| Formula | Space group | System | Method | Remark | γ_surf [J/m2] |
|---|---|---|---|---|---|
| TiO (titanium monoxide) | #221 | (100) slab | r²SCAN | - | 1.4 |
| GaAlS3 | P-3m1 | (0001) surface | r²SCAN+rVV10 | - | 0.1 |
| Ca2Pd3Ag14(01-12) surface | #166 | - | r²SCAN | - | 1.0 |
| Ba4Zn5As4O3(116) surface | #119 | - | r²SCAN+rVV10 | - | 0.9 |
| BeNiAl4O8(100) surface | #36 | - | r²SCAN+U | - | 1.8 |
| ScO | Fm-3m | (211) surface | GGA-PBEsol | - | 1.4 |
| HfIrZn(001) surface | #63 | - | r²SCAN | - | 1.9 |
| NaSr15Ir8Ta8O48 | I-4 | (100) surface | r²SCAN | - | 1.6 |
| BaReO3(11-26) surface | #194 | - | r²SCAN | - | 1.3 |
| Co2NbAl(10-13) surface | #194 | - | r²SCAN | - | 2.5 |
| Ti5Si3C(11-20) surface | #193 | - | r²SCAN | - | 2.3 |
| LiMg2Al9Sb8Te4(120) surface | #23 | - | r²SCAN+rVV10 | perhaps lowered by a distortion | 0.7 |
| Sc5Te4Se4(11-1) surface | #12 | - | r²SCAN+rVV10 | - | 0.6 |
| BaSrGaTaO6(100) surface | #216 | - | r²SCAN | - | 1.3 |
| Ba2IrTaO6(311) surface | #225 | - | r²SCAN | - | 1.6 |
| GaTi4Se8Cl3 | P3m1 | (0001) surface | r²SCAN+rVV10 | - | 0.1 |
| PbSnO3 (lead metastannate) | #148 | (0001) slab | r²SCAN | - | 0.0 |
| Al5Ge(110) surface | #65 | - | r²SCAN | - | 0.8 |
| gamma-germanium nitride(311) surface | - | - | r²SCAN | - | 2.1 |
| Ge7S3(0001) surface | #147 | - | r²SCAN | - | 0.5 |
| V2W4B2C5(10-12) surface | #187 | - | r²SCAN | - | 3.3 |
| Co19Si8B4(110) surface | #5 | - | r²SCAN | - | 2.4 |
| Sr3NiCu2 | Cmcm | (010) surface, no spin | r²SCAN | - | 0.3 |
| Ag5Ga6O12(10-2) surface | #11 | - | r²SCAN | - | 1.0 |